Simulation summary

GeHfO3 in Pm-3m, at 6 GPa; DFT-PBEsol; mean electron effective mass: 0.27 m_e
ZrFr2H6 in P-3m1; DFT-PBEsol (remark: doubtful); mean electron effective mass: 0.78 m_e
C6H16Al2Cl4N2 in P-1; rVV10; mean electron effective mass: 1.08 m_e
Bi2Sc2Sb2Te9 in Cm; rev-vdW-DF2; mean electron effective mass: 0.96 m_e
CFN in I4mm; HSE06+D3(BJ); mean electron effective mass: 0.76 m_e
Al3InP3Sb in Pmm2, -1% uniaxial strain along [001]; DFT-r2SCAN (remark: doubtful); mean electron effective mass: 0.30 m_e
Ga2BN3 in Imm2, at 5 GPa; GAM; mean electron effective mass: 0.28 m_e
palmierite-type Nb2Ba3O8, -1% biaxial strain in the (0001) plane; revTPSS; mean electron effective mass: 0.43 m_e
NaHSe in Ama2; HSE06+D3(BJ); mean electron effective mass: 0.32 m_e
SbOBr in P4/nmm, +3% biaxial strain in the (001) plane; rev-vdW-DF2; mean electron effective mass: 0.39 m_e
Ho2CN2O2 in P-3m1, at 10 GPa; DFT-HSE06; mean electron effective mass: 0.69 m_e
PbRb2Br2I2 in I4/mmm; vdW-DF3-opt2; mean electron effective mass: 0.24 m_e